Simulation summary

| Crystal | Space group | Method | Reflectance at 450 nm [%] | Reflectance at 550 nm [%] | Reflectance at 633 nm [%] | Reflectance at 650 nm [%] |
|---|---|---|---|---|---|---|
| tetragonal YNi₂Al₅ | I4/mmm | r2SCAN | 49 | 46 | 49 | 49 |
| tetragonal La₂BC₂ | I4/mmm | r2SCAN | 22 | 18 | 21 | 22 |
| orthorhombic Ba₃Au₄In₄ | Immm | r2SCAN | 44 | 59 | 63 | 65 |
| triclinic Ca₂C₂I | P1̄ | r2SCAN | 12 | 11 | 12 | 13 |
| tetragonal AgAu₅Zn | P4/mmm | r2SCAN | 53 | 87 | 90 | 90 |
| tetragonal Ca₂Ni₃CuAs₄ | P4̄m2 | r2SCAN | 29 | 37 | 56 | 59 |
| tetragonal HfPt₂Cu | I4/mmm | r2SCAN | 56 | 49 | 49 | 51 |
| Zr2NiPdCu2Al2 | P-4m2 | r2SCAN | 43 | 40 | 45 | 48 |
| B11 TiCu | - | r2SCAN | 53 | 65 | 60 | 60 |
| trigonal YHf₂N₃ | P3̄m1 | r2SCAN | 49 | 87 | 92 | 92 |
| Y6P3Se2S | C2/m | r2SCAN | 23 | 14 | 6 | 7 |
| rhombohedral CaMg₂Cu₂Si₂ | R3̄m | r2SCAN | 55 | 43 | 42 | 42 |
| rhombohedral LaPt₄Zn₂Al | R3̄m | r2SCAN | 51 | 64 | 66 | 66 |
| rhombohedral Rb₂PaTe₃O₁₂ | R3̄m | r2SCAN | 12 | 9 | 8 | 7 |
| monoclinic Pt₃CuSi₅ | C2/c | r2SCAN | 37 | 42 | 49 | 52 |
| orthorhombic Zr₃Ir₂CuGa₂Al | Amm2 | r2SCAN | 53 | 51 | 56 | 57 |